Relaxed structures from a DFT study of these cases:
- a Si vacancy with added 3 H near the interface of amorphous SiO2 on amorphous InGaZnO4
- a Si vacancy near the interface of amorphous SiO2 on amorphous InGaZnO4

They can include metastable forms and reference structures, such as a clean host or a free molecule. Learned potentials proposed many of the starting structures, and made any amorphous part.

A periodic cell (Ga20H3In20O150Si34Zn20, charge +1), relaxed in r2SCAN:
247
Lattice="11 0 0 0 11 0 0 0 26.3236" pbc="T T T"
O 6.899 4.549 0.003
Si 9.338 10.098 0.107
O 4.765 10.291 0.08
O 7.645 9.973 0.183
O 6.734 1.895 0.415
O 9.778 0.562 0.488
O 1.572 7.474 0.524
Zn 8.851 2.162 0.613
O 4.662 3.757 0.576
Zn 0.465 5.787 0.586
Ga 6.298 0.158 0.736
O 2.182 2.507 0.74
O 2.112 10.42 0.829
In 5.423 5.804 0.925
O 9.559 6.03 0.996
O 6.643 7.491 1.164
O 10.026 9.039 1.162
In 8.64 7.587 1.878
Ga 0.944 8.735 1.885
Zn 3.029 3.879 1.977
In 1.918 1.008 2.206
O 9.069 3.241 2.199
O 1.084 4.736 2.201
O 6.078 10.787 2.506
O 4.33 5.412 2.688
Zn 4.651 9.375 2.708
O 2.758 8.458 2.834
Ga 10.714 3.618 2.873
O 0 7.491 3.086
O 6.024 2.844 3.183
O 0.756 10.245 3.158
O 3.535 10.934 3.349
O 0.482 2.026 3.351
O 3.168 2.542 3.459
Zn 7.881 2.493 3.476
O 8.179 8.542 3.673
Ga 5.574 4.514 3.796
Zn 3.7 6.993 3.755
O 7.035 5.628 3.939
Zn 0.834 5.915 3.882
Zn 7.444 10.292 3.852
In 5.059 1.207 4.024
Ga 2.278 9.827 4.147
O 8.578 0.838 4.242
O 5.164 8.229 4.298
O 10.39 4.53 4.519
In 10.663 0.613 4.66
In 9.98 8.18 4.775
O 2.438 6.141 4.943
Zn 6.865 7.407 4.885
Ga 2.576 2.207 5.18
O 6.223 10.896 5.298
O 1.752 0.567 5.428
In 8.423 4.927 5.387
O 4.786 4.572 5.462
O 7.31 3.143 5.603
O 2.64 9.016 5.719
O 10.467 9.869 5.78
O 4.272 1.871 5.941
O 8.621 6.949 5.865
Zn 5.092 9.321 5.996
O 0.203 7.027 6.103
O 10.117 1.86 6.332
O 1.891 3.554 6.3
Zn 10.891 3.663 6.332
Ga 3.18 4.979 6.29
In 7.918 1.207 6.355
Ga 1.914 7.512 6.493
Ga 5.66 3.498 6.746
O 6.255 7.959 6.996
O 9.466 4.767 7.31
In 2.038 10.489 7.264
O 3.04 6.396 7.442
Ga 9.989 6.643 7.484
O 6.165 1.824 7.631
O 4.271 10.14 7.579
O 8.115 10.565 7.644
Ga 4.54 0.96 7.693
O 6.599 4.9 7.687
Zn 10.004 9.857 7.655
O 4.029 3.908 7.915
Ga 7.518 8.843 7.996
O 1.581 8.636 8.192
O 2.775 1.255 8.265
Zn 10.387 1.674 8.335
Zn 5.644 6.586 8.344
O 9.23 8.14 8.305
Ga 2.42 3.044 8.449
O 8.532 2.217 8.496
O 0.325 10.998 8.477
Ga 7.967 4.017 8.625
O 0.58 3.252 8.758
O 0.359 6.173 8.754
Ga 6.905 1.385 9.405
In 2.277 6.961 9.384
O 4.359 7.616 9.478
Ga 10.754 4.692 9.616
O 5.09 0.673 9.705
O 6.863 9.025 9.728
Zn 4.886 4.101 9.849
In 4.773 9.588 9.776
O 6.657 3.23 9.936
O 8.926 4.931 9.939
Zn 0.907 9.628 9.936
O 3.162 3.049 10.256
O 6.218 6.004 10.445
O 3.423 5.583 10.571
O 2.81 10.117 10.715
O 10.318 10.296 10.849
O 7.717 0.628 10.921
In 3.124 1.123 10.928
In 8.403 9.482 11.05
O 1.329 8.018 11.065
Ga 7.884 5.854 11.239
O 0.495 4.981 11.294
Ga 4.742 6.725 11.311
O 9.76 2.517 11.393
Zn 2.329 4.279 11.494
O 8.892 7.331 11.695
Ga 10.561 0.89 11.783
In 7.726 2.646 11.804
O 1.252 1.609 11.939
O 4.709 8.527 11.99
O 5.684 2.51 12.329
In 0.071 6.93 12.318
Zn 10.557 3.84 12.577
O 7.62 4.614 12.584
In 2.653 8.941 12.693
O 3.572 1.093 13.03
O 4.513 5.695 13.039
O 7.638 9.435 13.066
O 9.863 0.08 13.358
O 2.393 4.179 13.428
O 2.148 6.883 13.356
Si 5.079 1.514 13.491
Ga 5.7 9.137 13.512
O 5.91 0.103 13.567
O 10.283 5.479 13.611
O 10.311 8.42 13.651
O 1.297 10.153 13.7
Zn 7.871 0.231 13.787
In 5.934 4.229 13.856
Si 3.062 5.63 13.867
O 6.524 7.468 13.917
Zn 8.427 7.813 13.869
In 1.873 2.07 13.959
O 8.16 2.114 14.029
O 10.798 2.698 14.108
Si 10.765 9.91 14.107
O 4.059 9.2 14.502
O 5.096 2.513 14.742
H 6.346 6.795 14.679
Si 9.421 2.596 14.973
Si 9.814 5.5 15.175
O 6.256 5.478 15.422
O 3.398 5.651 15.444
O 8.823 6.743 15.397
O 9.038 4.091 15.491
O 10.316 10.075 15.664
H 7.138 5.333 15.789
O 2.072 2.129 15.935
O 0.132 5.555 16.105
Si 4.009 9.747 16.057
O 9.692 1.599 16.211
O 5.343 10.647 16.221
O 2.7 10.622 16.381
O 7.863 10.813 16.413
Si 9.467 0.051 16.633
H 7.36 7.378 16.802
O 6.525 7.858 16.782
O 4.462 3.783 17.017
Si 3.653 5.163 16.974
Si 2.429 1.08 17.082
O 4.107 8.573 17.148
Si 6.477 0.203 17.212
O 6.296 1.804 17.368
Si 0.638 5.463 17.628
O 2.185 4.99 17.66
O 4.574 6.177 17.84
Si 5.265 7.627 17.778
Si 4.953 2.553 17.917
O 3.748 1.473 17.957
O 1.218 0.974 18.144
O 9.89 10.775 18.153
O 0.542 6.956 18.263
O 10.662 4.483 18.48
O 6.428 10.556 18.694
Si 10.904 0.71 19.021
O 10.05 2.053 19.313
O 5.766 8.084 19.269
O 5.338 3.094 19.399
O 2.585 8.035 19.599
Si 1.121 7.345 19.711
Si 10.371 3.557 19.776
Si 5.853 9.605 19.87
O 4.314 9.929 20.282
O 0.314 0.008 20.403
O 3.135 4.049 20.436
O 0.141 8.384 20.468
O 1.271 5.995 20.58
O 0.685 3.461 20.701
Si 4.713 3.856 20.664
O 9.155 4.139 20.704
Si 3.322 8.785 20.84
O 5.306 5.355 20.859
Si 1.772 4.561 21.105
O 6.699 9.784 21.229
Si 0.607 9.706 21.297
O 4.069 7.643 21.731
O 2.172 9.538 21.69
O 4.969 3.009 22.016
Si 5.038 6.396 22.068
Si 8.842 3.97 22.285
O 6.497 6.959 22.436
O 7.551 3.039 22.521
O 1.931 4.703 22.7
O 10.82 9.835 22.681
Si 6.743 10.364 22.762
O 6.073 0.835 22.866
O 8.916 8.04 22.868
Si 6.119 2.433 22.989
O 10.171 3.415 23.017
O 8.556 5.407 23.051
O 8.325 10.603 23.073
Si 7.868 6.884 23.241
O 4.391 5.551 23.325
Si 9.44 9.492 23.4
O 6.085 9.368 23.832
Si 2.942 5.048 23.896
O 5.795 2.891 24.517
Si 10.586 3.426 24.587
O 2.38 6.334 24.727
O 0.755 2.34 24.837
O 2.99 3.687 24.795
O 7.588 6.929 24.851
O 9.723 9.478 24.985
O 3.006 0.913 25.148
O 2.846 9.079 25.086
O 10.921 4.918 25.184
O 9.149 3.158 25.337
Si 2.265 2.364 25.441
In 8.723 5.261 25.628
In 6.19 8.46 25.634
Si 2.769 7.563 25.708
Si 3.165 10.464 25.91
Si 5.964 3.213 26.092
O 4.324 7.274 26.185

A periodic cell (Ga20H3In20O150Si34Zn20, charge +1), relaxed in r2SCAN:
247
Lattice="11 0 0 0 11 0 0 0 26.3236" pbc="T T T"
O 7.608 9.976 0.143
Si 9.304 10.095 0.091
O 4.709 10.289 0.129
O 6.707 1.906 0.404
O 9.736 0.561 0.473
O 1.533 7.477 0.512
Zn 8.822 2.165 0.637
O 4.622 3.757 0.58
Zn 0.44 5.787 0.584
Ga 6.278 0.167 0.714
O 2.129 2.512 0.73
O 2.04 10.42 0.804
In 5.399 5.809 0.915
O 9.535 6.023 1.004
O 9.989 9.039 1.149
O 6.639 7.482 1.162
In 8.638 7.581 1.914
Ga 0.914 8.751 1.875
Zn 3.009 3.889 1.96
In 1.88 1.016 2.189
O 9.066 3.244 2.211
O 1.081 4.757 2.203
O 6.087 10.817 2.483
Zn 4.623 9.409 2.616
O 4.327 5.427 2.681
O 2.696 8.474 2.808
Ga 10.708 3.641 2.881
O 10.958 7.502 3.081
O 0.73 10.272 3.144
O 6.048 2.883 3.168
O 3.517 10.95 3.275
O 0.493 2.06 3.373
O 3.186 2.557 3.423
Zn 7.894 2.5 3.515
Zn 3.68 7.023 3.705
O 8.19 8.563 3.702
Ga 5.592 4.547 3.778
O 7.058 5.669 3.928
Zn 0.83 5.946 3.893
Zn 7.414 10.308 3.864
In 5.044 1.237 3.955
Ga 2.268 9.857 4.124
O 5.147 8.26 4.17
O 8.589 0.826 4.254
O 10.379 4.574 4.512
In 10.676 0.619 4.67
Zn 6.836 7.442 4.828
In 10.005 8.21 4.803
O 2.45 6.18 4.941
Ga 2.586 2.243 5.144
O 6.148 10.927 5.251
O 1.809 0.585 5.382
O 4.814 4.622 5.446
In 8.423 4.984 5.4
O 7.339 3.169 5.59
O 2.723 9.04 5.682
O 10.694 9.843 5.79
O 4.304 1.944 5.902
O 8.656 7.005 5.924
Zn 5.018 9.358 5.881
O 0.262 7.034 6.121
O 1.899 3.596 6.233
O 10.152 1.874 6.316
Zn 10.906 3.667 6.302
Ga 3.191 4.987 6.256
In 7.957 1.24 6.361
Ga 1.984 7.545 6.49
Ga 5.662 3.495 6.71
O 6.196 7.935 6.807
In 2.03 10.506 7.223
O 9.482 4.775 7.301
O 8.206 10.418 7.327
O 3.217 6.443 7.41
Ga 10.047 6.648 7.497
Ga 4.556 0.971 7.608
O 6.18 1.82 7.623
O 6.592 4.915 7.645
Zn 10.064 9.841 7.641
O 4.294 10.153 7.55
Ga 7.533 8.758 7.774
O 4.035 3.938 7.901
Zn 5.376 6.587 8.034
O 2.815 1.266 8.209
O 1.672 8.615 8.167
Zn 10.424 1.669 8.335
O 9.239 8.125 8.354
O 0.372 10.993 8.45
O 8.531 2.172 8.453
Ga 2.473 3.036 8.48
Ga 7.996 4.012 8.55
O 0.633 3.244 8.726
O 0.432 6.146 8.742
Ga 6.879 1.42 9.439
In 2.328 6.962 9.399
O 4.42 7.619 9.478
O 6.868 9.082 9.477
Ga 10.829 4.662 9.616
O 5.107 0.694 9.716
In 4.806 9.61 9.673
Zn 4.948 4.17 9.849
O 6.703 3.275 9.889
O 8.991 4.845 9.913
Zn 1.016 9.639 9.942
O 3.225 3.048 10.263
O 6.279 5.97 10.53
O 3.511 5.601 10.608
In 8.494 9.316 10.726
O 2.905 10.107 10.733
O 10.353 10.228 10.775
O 7.755 0.652 10.921
In 3.246 1.119 10.965
O 1.407 7.986 11.086
Ga 7.982 5.835 11.162
O 9.892 2.451 11.299
O 0.597 4.955 11.278
Ga 4.826 6.78 11.283
Zn 2.434 4.28 11.52
O 9.031 7.272 11.594
Ga 10.633 0.798 11.741
In 7.865 2.733 11.697
O 1.343 1.475 11.941
O 4.748 8.482 12.092
O 5.804 2.618 12.29
In 0.16 6.868 12.335
Zn 10.7 3.733 12.521
O 7.793 4.664 12.587
O 7.446 9.287 12.556
In 2.682 8.908 12.706
Zn 7.91 0.189 13.024
O 3.709 1.245 13.066
O 4.66 5.767 13.152
O 9.898 10.942 13.288
O 2.525 4.168 13.448
O 2.223 6.846 13.386
Si 5.229 1.67 13.503
Ga 5.71 9.364 13.5
O 6.008 0.233 13.574
O 10.412 5.37 13.624
Zn 8.387 7.938 13.612
O 10.308 8.274 13.706
O 8.257 2.011 13.785
In 6.097 4.325 13.769
O 1.297 10.039 13.775
In 1.944 2.019 13.946
Si 3.166 5.623 13.9
O 10.885 2.55 14.053
Si 10.749 9.789 14.109
O 4.024 9.354 14.472
Si 9.456 2.381 14.814
O 5.31 2.689 14.752
O 8.347 6.305 14.937
O 6.81 8.62 14.904
Si 9.714 5.272 15.059
O 7.122 5.604 15.281
O 9.09 3.85 15.418
H 7.166 9.383 15.401
O 3.47 5.665 15.492
O 10.188 9.908 15.644
O 2.203 2.168 15.913
Si 3.965 9.801 16.046
O 9.639 1.426 16.092
H 6.738 6.173 16.093
O 10.706 5.783 16.198
H 6.441 7.835 16.169
O 5.294 10.694 16.294
O 2.661 10.644 16.467
O 7.799 10.686 16.616
Si 9.417 10.927 16.629
O 6.304 7.174 16.923
Si 3.439 5.116 17.02
O 4.075 8.545 17.048
Si 2.438 1.138 17.102
O 4.425 3.85 17.092
Si 6.418 0.24 17.305
O 6.284 1.847 17.414
O 1.897 4.86 17.457
Si 0.414 5.503 17.621
Si 4.996 7.513 17.87
O 3.742 1.516 18.01
Si 4.941 2.598 17.965
O 4.114 6.183 18.049
O 1.188 1.124 18.119
O 9.957 10.741 18.128
O 0.534 6.974 18.282
O 10.474 4.533 18.511
O 6.293 10.615 18.789
Si 10.903 0.74 18.991
O 9.989 2.043 19.303
O 5.601 8.121 19.252
O 5.336 3.137 19.441
Si 1.08 7.368 19.738
O 2.53 8.092 19.651
Si 10.265 3.553 19.784
Si 5.731 9.618 19.92
O 0.366 0.026 20.353
O 3.068 4.035 20.395
O 4.217 9.966 20.387
O 0.077 8.398 20.479
O 1.244 6.014 20.592
O 0.603 3.495 20.68
Si 4.645 3.88 20.682
O 9.048 4.093 20.725
O 5.209 5.388 20.88
Si 3.237 8.806 20.931
Si 1.718 4.562 21.092
Si 0.535 9.735 21.294
O 6.612 9.727 21.263
O 4 7.657 21.793
O 2.07 9.521 21.783
O 4.885 3.033 22.035
Si 4.978 6.41 22.111
Si 8.764 3.945 22.311
O 6.446 6.963 22.452
O 7.471 3.021 22.56
O 10.676 9.932 22.619
O 1.91 4.688 22.684
O 5.961 0.824 22.832
Si 6.625 10.346 22.786
O 8.865 8.043 22.858
Si 6.027 2.419 22.997
O 10.106 3.398 23.024
O 8.5 5.398 23.051
O 8.195 10.589 23.134
Si 7.827 6.88 23.244
O 4.355 5.548 23.361
Si 9.354 9.507 23.397
Si 2.894 5.043 23.902
O 5.942 9.371 23.859
O 5.703 2.853 24.527
Si 10.539 3.417 24.592
O 2.332 6.337 24.717
O 0.711 2.329 24.823
O 2.938 3.685 24.798
O 7.564 6.938 24.853
O 9.702 9.48 24.968
O 2.972 0.911 25.146
O 2.818 9.077 25.079
O 10.886 4.911 25.177
Si 2.218 2.356 25.436
O 9.11 3.16 25.354
In 8.691 5.264 25.643
In 6.162 8.452 25.646
Si 2.732 7.562 25.703
Si 3.12 10.461 25.911
Si 5.914 3.21 26.087
O 4.287 7.271 26.184
O 6.845 4.553 26.283

A periodic cell (Ga20H3In20O150Si34Zn20, net moment 1 μB), relaxed in r2SCAN:
247
Lattice="11 0 0 0 11 0 0 0 26.3236" pbc="T T T"
Si 9.307 10.068 0.095
O 4.755 10.289 0.058
O 7.615 9.956 0.17
O 9.752 0.544 0.407
O 6.724 1.882 0.389
O 1.554 7.471 0.511
Zn 8.843 2.146 0.617
O 4.642 3.732 0.556
Zn 0.448 5.78 0.592
Ga 6.284 0.151 0.734
O 2.164 2.497 0.734
O 2.105 10.424 0.81
In 5.409 5.783 0.91
O 9.541 6.024 0.984
O 6.644 7.457 1.145
O 10 9.035 1.166
In 8.635 7.569 1.904
Ga 0.942 8.722 1.901
Zn 3.012 3.876 1.982
In 1.916 0.998 2.209
O 9.061 3.229 2.188
O 1.078 4.729 2.188
O 6.081 10.781 2.498
O 4.334 5.395 2.671
Zn 4.646 9.376 2.717
O 2.735 8.455 2.831
Ga 10.709 3.606 2.868
O 10.979 7.47 3.069
O 0.762 10.246 3.135
O 6.034 2.84 3.158
O 0.465 2.008 3.33
O 3.535 10.933 3.327
O 3.168 2.543 3.451
Zn 7.891 2.478 3.497
Zn 3.699 6.99 3.736
O 8.182 8.546 3.68
Ga 5.597 4.511 3.779
O 7.06 5.629 3.908
Zn 0.825 5.909 3.907
Zn 7.43 10.289 3.884
In 5.064 1.209 4.013
O 8.586 0.818 4.245
Ga 2.27 9.841 4.157
O 5.17 8.212 4.253
O 10.396 4.524 4.502
In 10.669 0.61 4.681
In 9.988 8.175 4.779
O 2.455 6.128 4.917
Zn 6.862 7.399 4.881
Ga 2.614 2.217 5.188
O 6.178 10.89 5.287
O 1.796 0.576 5.404
O 4.822 4.596 5.447
In 8.434 4.934 5.385
O 7.323 3.143 5.569
O 2.732 9.012 5.703
O 10.691 9.811 5.738
O 4.316 1.903 5.938
O 8.635 6.955 5.857
Zn 5.051 9.313 5.975
O 0.234 6.991 6.079
O 10.115 1.876 6.313
O 1.918 3.566 6.292
Zn 10.913 3.657 6.334
Ga 3.213 5.001 6.274
In 7.933 1.242 6.384
Ga 1.927 7.54 6.502
Ga 5.68 3.511 6.742
O 6.26 7.945 6.917
O 9.489 4.756 7.276
In 2.096 10.5 7.253
O 8.284 10.455 7.343
O 3.072 6.413 7.421
Ga 10.045 6.61 7.492
Zn 10.136 9.789 7.613
O 4.308 10.177 7.592
Ga 4.598 0.994 7.714
O 6.209 1.873 7.677
O 6.653 4.896 7.669
Ga 7.573 8.842 7.845
O 4.053 3.926 7.889
O 1.599 8.624 8.148
O 2.823 1.283 8.25
Zn 10.399 1.643 8.317
Zn 5.732 6.63 8.347
O 9.258 8.107 8.287
O 0.395 0.011 8.397
Ga 2.425 3.066 8.399
O 8.533 2.187 8.547
Ga 8.011 4.011 8.626
O 0.582 3.239 8.711
O 0.433 6.146 8.735
In 2.34 6.972 9.378
O 4.382 7.684 9.443
O 6.897 9.193 9.537
Ga 6.912 1.491 9.593
Ga 10.847 4.674 9.641
O 5.118 0.746 9.733
Zn 4.872 4.091 9.832
In 4.81 9.653 9.775
O 9.014 4.974 9.87
Zn 0.941 9.665 9.935
O 6.679 3.353 10.004
O 3.133 3.091 10.208
O 6.398 6.294 10.328
O 3.606 5.586 10.553
O 2.822 10.161 10.687
O 10.289 10.382 10.682
In 3.058 1.174 10.865
In 8.44 9.489 10.879
O 7.76 0.693 11.064
Ga 8.05 6.021 11.077
O 1.429 8.031 11.056
Ga 4.853 6.823 11.236
O 0.666 4.971 11.261
O 9.65 2.665 11.432
Ga 10.398 0.977 11.638
Zn 2.518 4.308 11.57
O 9.13 7.421 11.563
O 1.149 1.603 11.846
O 4.76 8.616 11.94
In 7.631 2.968 12.02
In 0.257 6.878 12.33
O 5.644 2.59 12.405
Zn 10.826 3.743 12.571
O 7.636 5.006 12.556
In 2.677 9.024 12.665
O 7.555 9.319 12.804
O 3.544 1.108 12.935
O 4.706 5.99 13.06
O 9.86 0.038 13.225
Zn 7.837 0.281 13.196
O 2.589 4.319 13.446
O 2.272 6.989 13.399
O 5.893 0.138 13.456
Si 5.04 1.542 13.451
Ga 5.689 9.281 13.453
O 10.476 5.411 13.584
Zn 8.618 7.926 13.594
O 10.534 8.428 13.634
O 1.33 10.348 13.756
O 8.18 2.066 13.948
Si 3.245 5.743 13.855
In 1.742 1.567 13.95
O 10.852 2.566 14.117
Si 10.776 9.962 14.055
In 6.521 5.693 14.207
O 3.959 9.362 14.431
O 6.275 7.822 14.48
O 4.88 2.122 14.936
Si 9.425 2.51 14.899
O 8.48 6.516 14.891
Si 9.706 5.463 15.004
H 5.476 2.873 15.172
O 9.072 4.021 15.375
H 6.421 7.896 15.444
O 3.622 5.74 15.454
O 6.374 4.233 15.606
O 10.265 10.091 15.598
O 2.034 1.92 15.901
Si 3.986 9.685 16.031
O 9.608 1.574 16.202
O 10.755 5.852 16.161
O 5.345 10.525 16.264
O 7.835 10.719 16.539
Si 9.422 0.026 16.614
O 2.694 10.47 16.574
O 4.17 8.369 16.948
O 4.323 3.747 17.033
Si 3.488 5.114 16.952
O 6.423 7.122 16.976
Si 2.416 0.989 17.128
Si 6.442 0.169 17.24
O 6.242 1.77 17.376
O 1.934 4.907 17.366
H 7.189 6.686 17.354
Si 0.449 5.527 17.561
Si 4.904 2.53 17.917
Si 5.08 7.424 17.873
O 3.726 1.433 17.995
O 4.2 6.087 18.055
O 9.926 10.748 18.119
O 1.232 0.977 18.229
O 0.558 6.976 18.28
O 10.525 4.542 18.469
O 6.366 10.546 18.739
Si 10.875 0.704 19.021
O 10.014 2.055 19.277
O 5.627 8.073 19.265
O 5.321 3.117 19.376
O 2.567 8.101 19.61
Si 10.296 3.566 19.74
Si 1.128 7.358 19.722
Si 5.786 9.589 19.887
O 4.276 9.961 20.349
O 0.22 0.005 20.429
O 3.084 3.98 20.412
O 0.124 8.368 20.491
Si 4.67 3.848 20.643
O 1.325 6.011 20.577
O 0.617 3.502 20.659
O 9.083 4.109 20.696
O 5.213 5.367 20.841
Si 3.277 8.817 20.887
Si 1.744 4.547 21.087
O 6.665 9.708 21.233
Si 0.55 9.708 21.314
O 2.117 9.565 21.721
O 4.015 7.655 21.761
O 4.954 3.005 21.992
Si 4.98 6.393 22.071
Si 8.803 3.937 22.283
O 6.453 6.929 22.414
O 7.528 2.988 22.529
O 1.903 4.673 22.684
O 10.767 9.813 22.698
O 6.024 0.799 22.818
O 8.869 8.007 22.836
Si 6.694 10.324 22.756
Si 6.083 2.397 22.971
O 10.145 3.402 23.006
O 8.507 5.376 23.034
O 8.273 10.568 23.081
Si 7.822 6.853 23.226
O 4.351 5.535 23.32
Si 9.386 9.451 23.402
O 6.031 9.338 23.828
Si 2.899 5.039 23.89
O 5.749 2.842 24.498
Si 10.563 3.419 24.581
O 2.345 6.339 24.701
O 0.734 2.333 24.825
O 2.956 3.686 24.793
O 7.552 6.909 24.832
O 9.665 9.4 24.983
O 2.99 0.911 25.127
O 2.835 9.073 25.072
O 10.902 4.912 25.169
O 9.13 3.152 25.333
Si 2.242 2.354 25.439
In 8.702 5.253 25.629
In 6.17 8.448 25.642
Si 2.748 7.559 25.697
Si 3.154 10.462 25.897
Si 5.938 3.189 26.069
O 4.302 7.254 26.168
O 6.866 4.532 26.275

A periodic cell (Ga20H3In20O150Si34Zn20, net moment 1 μB), relaxed in r2SCAN:
247
Lattice="11 0 0 0 11 0 0 0 26.3236" pbc="T T T"
Si 9.307 10.069 0.094
O 4.755 10.291 0.056
O 7.615 9.956 0.17
O 9.752 0.545 0.409
O 6.725 1.884 0.398
O 1.552 7.475 0.511
Zn 8.844 2.147 0.617
O 4.641 3.732 0.561
Zn 0.445 5.784 0.589
Ga 6.285 0.151 0.734
O 2.163 2.498 0.734
O 2.107 10.425 0.811
In 5.406 5.786 0.905
O 9.537 6.027 0.981
O 6.635 7.464 1.146
O 9.999 9.037 1.167
In 8.628 7.573 1.897
Ga 0.942 8.723 1.899
Zn 3.014 3.877 1.979
In 1.92 0.999 2.208
O 9.065 3.231 2.189
O 1.08 4.731 2.186
O 6.082 10.78 2.498
O 4.336 5.398 2.671
Zn 4.65 9.373 2.715
O 2.741 8.455 2.83
Ga 10.714 3.607 2.865
O 10.986 7.471 3.068
O 0.765 10.246 3.137
O 6.037 2.841 3.161
O 0.47 2.01 3.33
O 3.538 10.933 3.327
O 3.172 2.544 3.45
Zn 7.894 2.477 3.494
Zn 3.704 6.991 3.737
O 8.185 8.546 3.678
Ga 5.598 4.513 3.777
O 7.062 5.63 3.907
Zn 0.832 5.91 3.902
Zn 7.433 10.289 3.881
In 5.067 1.208 4.011
O 8.589 0.818 4.244
Ga 2.274 9.839 4.155
O 5.173 8.214 4.257
O 10.401 4.525 4.5
In 10.673 0.61 4.679
In 9.992 8.175 4.776
O 2.458 6.131 4.92
Zn 6.866 7.4 4.88
Ga 2.616 2.218 5.185
O 6.185 10.892 5.288
O 1.799 0.576 5.404
O 4.824 4.596 5.446
In 8.439 4.934 5.377
O 7.327 3.144 5.572
O 2.732 9.014 5.704
O 10.683 9.813 5.74
O 4.32 1.904 5.936
O 8.639 6.954 5.855
Zn 5.056 9.315 5.976
O 0.237 6.995 6.08
O 10.119 1.875 6.312
O 1.921 3.566 6.291
Zn 10.916 3.657 6.33
Ga 3.216 5.001 6.276
In 7.937 1.239 6.38
Ga 1.932 7.539 6.502
Ga 5.684 3.511 6.738
O 6.264 7.949 6.923
O 9.491 4.755 7.271
In 2.097 10.5 7.252
O 3.081 6.416 7.423
O 8.284 10.463 7.362
Ga 10.046 6.61 7.489
Zn 10.136 9.788 7.616
O 4.313 10.176 7.594
Ga 4.599 0.994 7.709
O 6.211 1.87 7.675
O 6.651 4.898 7.669
O 4.055 3.925 7.888
Ga 7.575 8.845 7.853
O 2.826 1.281 8.247
O 1.605 8.625 8.151
Zn 10.402 1.642 8.315
Zn 5.729 6.633 8.344
O 9.259 8.106 8.287
O 0.398 0.009 8.401
Ga 2.429 3.062 8.401
O 8.537 2.189 8.544
Ga 8.016 4.013 8.615
O 0.588 3.237 8.712
O 0.436 6.145 8.731
In 2.34 6.972 9.378
O 4.382 7.691 9.45
O 6.899 9.195 9.547
Ga 6.915 1.491 9.581
Ga 10.852 4.673 9.638
O 5.12 0.75 9.737
Zn 4.879 4.095 9.826
In 4.813 9.659 9.779
O 9.019 4.974 9.863
Zn 0.95 9.669 9.939
O 6.685 3.353 9.995
O 3.142 3.09 10.209
O 6.399 6.298 10.328
O 3.611 5.588 10.551
O 2.833 10.167 10.706
O 10.294 10.382 10.687
In 3.083 1.179 10.886
In 8.439 9.501 10.888
O 7.76 0.703 11.064
Ga 8.058 6.029 11.062
O 1.435 8.034 11.059
Ga 4.853 6.832 11.233
O 0.672 4.976 11.257
O 9.677 2.663 11.424
Ga 10.419 0.975 11.64
Zn 2.524 4.31 11.566
O 9.13 7.429 11.56
O 1.168 1.602 11.857
In 7.656 2.952 11.994
O 4.77 8.615 11.959
In 0.259 6.881 12.33
O 5.668 2.608 12.409
O 7.651 4.991 12.53
Zn 10.842 3.745 12.573
In 2.683 9.021 12.677
O 7.551 9.324 12.819
O 3.564 1.145 12.96
O 4.702 5.979 13.06
O 9.868 0.042 13.225
Zn 7.845 0.283 13.215
O 2.585 4.312 13.443
O 2.275 6.984 13.4
O 5.9 0.153 13.476
Si 5.066 1.569 13.464
Ga 5.69 9.287 13.483
O 10.491 5.409 13.586
Zn 8.629 7.943 13.596
O 10.543 8.435 13.633
O 1.339 10.352 13.763
O 8.189 2.074 13.942
Si 3.239 5.735 13.862
In 1.748 1.572 13.96
O 10.861 2.575 14.125
In 6.532 5.694 14.146
Si 10.784 9.968 14.06
O 3.96 9.369 14.443
O 6.265 7.817 14.513
O 8.476 6.512 14.846
O 4.925 2.18 14.943
Si 9.429 2.518 14.9
Si 9.703 5.47 14.998
H 5.534 2.894 15.21
O 9.063 4.029 15.37
O 3.603 5.725 15.461
H 6.402 7.855 15.48
O 10.265 10.098 15.599
O 6.412 4.423 15.742
O 2.065 1.888 15.908
Si 4.004 9.678 16.049
O 9.611 1.582 16.203
O 10.739 5.866 16.16
O 5.336 10.566 16.256
O 7.83 10.739 16.528
Si 9.419 0.033 16.615
O 2.701 10.435 16.616
H 6.615 5.982 16.9
O 4.255 8.363 16.942
Si 3.452 5.104 16.962
Si 2.423 0.963 17.147
O 4.306 3.746 17.05
O 6.459 6.929 17.071
Si 6.44 0.186 17.239
O 6.241 1.789 17.38
O 1.897 4.882 17.355
Si 0.424 5.531 17.563
Si 4.896 2.53 17.933
Si 5.108 7.367 17.877
O 3.729 1.421 18.013
O 4.138 6.088 18.069
O 9.918 10.754 18.119
O 1.229 0.97 18.235
O 0.566 6.977 18.277
O 10.499 4.551 18.471
O 6.367 10.555 18.732
Si 10.867 0.706 19.025
O 5.634 8.076 19.249
O 10.01 2.059 19.275
O 5.318 3.117 19.388
O 2.566 8.114 19.604
Si 10.28 3.573 19.741
Si 1.134 7.362 19.719
Si 5.79 9.585 19.873
O 4.283 9.966 20.341
O 0.206 0.007 20.434
O 3.074 3.961 20.419
O 0.128 8.367 20.492
O 1.342 6.016 20.574
O 0.602 3.515 20.657
Si 4.66 3.848 20.653
O 9.067 4.105 20.702
O 5.192 5.371 20.841
Si 3.279 8.828 20.879
Si 1.738 4.548 21.086
O 6.667 9.707 21.224
Si 0.55 9.708 21.313
O 2.119 9.579 21.714
O 4.014 7.666 21.757
O 4.951 3.009 22.003
Si 4.972 6.4 22.069
Si 8.797 3.935 22.289
O 6.45 6.925 22.412
O 7.525 2.985 22.542
O 1.896 4.674 22.685
O 10.77 9.807 22.701
Si 6.695 10.321 22.746
O 6.022 0.796 22.815
O 8.867 8.004 22.838
Si 6.079 2.393 22.977
O 10.143 3.403 23.009
O 8.502 5.374 23.045
O 8.273 10.565 23.075
Si 7.816 6.853 23.226
O 4.343 5.545 23.321
Si 9.385 9.449 23.4
O 6.032 9.335 23.82
Si 2.892 5.044 23.889
O 5.743 2.831 24.506
Si 10.562 3.419 24.581
O 2.337 6.343 24.701
O 0.733 2.334 24.826
O 2.954 3.692 24.795
O 7.545 6.911 24.833
O 9.663 9.402 24.982
O 2.991 0.914 25.128
O 2.833 9.077 25.071
O 10.9 4.913 25.17
O 9.13 3.153 25.335
Si 2.242 2.357 25.438
In 8.699 5.255 25.624
In 6.165 8.451 25.637
Si 2.744 7.562 25.694
Si 3.154 10.464 25.895
Si 5.937 3.188 26.073
O 4.298 7.255 26.165
O 6.864 4.533 26.274
